Calculated properties

Task: estimate the r²SCAN+rVV10 result for a R-3m RbErO2(0001)/F-43m InP(100) stack, lattice match 2.
Answer: work of separation 0.312 J/m², shortest distance across 3.58 Å and interface dipole -2.12 eV

Q: What does r²SCAN+rVV10 give for an I4/m Nb5Se4(110)/I4/mmm TiAl3(001) stack?
A: The work of separation is 1.98 J/m², the shortest distance across is 2.51 Å and the contact potential is -0.403 eV.